Simulation summary

## (11-20) MgHf2C surface (R3m), film thickness 9.8 Å
r2SCAN+SOC results
DOS near EF (about ±0.2 eV): 0.656 states/eV per atom

## TiNb, (110) film, thickness ~14 Å, Ta replacing the outermost Nb atoms
DFT-LDA results
DOS near EF (about ±0.2 eV): 1.673 states/eV per atom

## H-type La2Si2O7 (P-1), neutral La vacancy (site 1 of 4), 44-atom cell
DD-r2SCANH results
theoretical maximum gap around the Fermi energy: 4.140 eV
theoretical gap between the highest occupied and lowest unoccupied levels: 1.702 eV
total spin moment ms of the cell: 3 μ_B
largest atomic spin magnetic moment: 0.718 μ_B

## (11-20) TiMo2SiC4 surface (P3m1), film thickness 6.6 Å
hybrid DFT (HSE06) results
remark: doubtful: this k-mesh is coarse for a metal
valence band maximum below the vacuum level: 4.40 eV

## GeSi5C5Sn (P2), Va_Si⁰ (site 2 of 3), 24-atom host supercell, chemical potentials taken from the elemental phases
AM05 results
remark: doubtful: it includes the strain energy of another functional's geometry
formation energy E_f: 2.00 eV

## Ta3Ru4Cu (Pmmm), neutral Cu-on-Ta antisite (8-fold site), 32-atom cell, from the pure elements
hybrid DFT (HSE06) results
remark: doubtful: it includes the strain energy of another functional's geometry
formation energy E_f: 1.52 eV

## (100) LaTiAlGe2 surface (I-4m2), film thickness 10.2 Å
DFT-LDA results
remark: doubtful: it includes the strain energy of another functional's geometry
surface energy σ: 1.61 J/m2

## FeAl2 (Fddd), Va_Al⁰, 48-atom supercell
PBEsol+SOC results
remark: doubtful: the moment doesn't fit the electron count, so bands are partly filled on this k-mesh
total spin moment ms of the cell: 2.772 μ_B
largest atomic spin magnetic moment: 1.138 μ_B
maximum absolute local orbital moment: 0.041 μ_B

## ScSeS (C2/m), neutral Sc vacancy, 36-atom cell
hybrid DFT (HSE06) results
theoretical maximum gap around the Fermi energy: 0.629 eV

## (100) Ag2CuInS4 surface (I-4), film thickness 5.6 Å
DFT (r2SCAN) results
valence band maximum below the vacuum level: 5.57 eV

## TeSe2 (C2/m), sheet, 3-layer stack
evGW0@r2SCAN results
theoretical band gap: 1.36 eV

## ScSb3Se3Te3 (Cm), Va_Te⁰ (site 1 of 3), 30-atom supercell
DFT-LDA results
theoretical maximum gap around the Fermi energy: 0.258 eV
theoretical gap between the highest occupied and lowest unoccupied levels: 0.258 eV

## Si2CGe (Pmc21), Va_Ge⁰ (site 2 of 2), 32-atom supercell
GAM results
DOS near EF (about ±0.4 eV): 0.111 states/eV per atom

## (110) Zn3Al surface (P4/mmm), film thickness 9.8 Å
r2SCAN+D3(BJ) results
DOS near EF (about ±0.2 eV): 0.397 states/eV per atom

## Hg4Po3Te (Pm-3m)
OFR2 results
formation energy: -0.01 eV atom⁻¹

## Ag5Cu4 (Fmm2), (010) surface, 11.8 Å film
r2SCAN+SOC results
remark: doubtful: it includes the strain energy of another functional's geometry
surface energy σ: 1.10 J/m2

## Sr2Ti2AsSbOF2 (I4mm), Cl_O, sublattice concentration 1/4
hybrid DFT (HSE06) results
substitution energy: 4.14 eV

## Ag3CuAl2 (P4mm)
DFT (PBEsol) results
theoretical band gap: 0.00 eV

## Pb2Sn2SSe3 (P4mm), As_Se (site 2 of 3), sublattice concentration 1/12
DFT (r2SCAN) results
a: 4.254 Å
unit cell dimension c: 12.23 Å
mean dopant-site bond length (CN = 6): 2.949 Å
volume change per atom: -1.177 %

## Ta5W3 (P4/mmm), Zr_Ta (site 3 of 3), sublattice concentration 1/20
DFT (r2SCAN) results
a: 3.249 Å
unit cell dimension c: 13.05 Å
mean dopant-site bond length (CN = 14): 3.036 Å
volume change per atom: 0.672 %

## BaSn2Te3 (P-3m1)
optB88-vdW results
theoretical band gap: 0.80 eV

## (11-20) Y2PTe surface (P63/mmc), film thickness 8.1 Å
DFT (PBEsol) results
surface energy σ: 1.23 J/m2

## (110) Y3PdZn2 surface (P4/mmm), film thickness 7.5 Å
DFT (PBEsol) results
WF: 3.45 eV

## (010) WTi3O8 surface (Immm), film thickness 9.8 Å
hybrid DFT (HSE06) results
remark: doubtful
WF: 4.94 eV

## CoTeI (Pmmn), sheet, 1L
DFT (r2SCAN) results
remark: doubtful: it includes the strain energy of another functional's geometry
formation energy: -0.21 eV atom⁻¹

## orthorhombic KCN (Pmmn), S_N, sublattice concentration 1/8
vdW-DF-cx results
total spin moment ms of the cell: 1 μ_B
largest atomic spin magnetic moment: 0.334 μ_B

## (101) Zr4CoPd surface (P4/mcc), film thickness 8.2 Å
r2SCAN+rVV10 results
surface energy σ: 2.05 J/m2

## SrAu3Sn2 (P-1)
DFT (r2SCAN) results
DOS near EF (about ±0.4 eV): 0.316 states/eV per atom

## Ti10VSb5 (C2), Va_Ti⁰ (15-fold site), 32-atom supercell
r2SCAN+SOC results
DOS near EF (about ±0.4 eV): 0.959 states/eV per atom

## FeCl3 (P1), Zn_Fe (site 1 of 2), sublattice concentration 1/8
rVV10 results
total spin moment ms of the cell: 4.002 μ_B
largest atomic spin magnetic moment: 3.559 μ_B

## BaRuSbO6 (P312), H_i⁰, 27-atom supercell
BLYP results
total spin moment ms of the cell: 8 μ_B
largest atomic spin magnetic moment: 1.734 μ_B

## SnCoGe (F-43m)
HSEsol results
theoretical band gap: 0.00 eV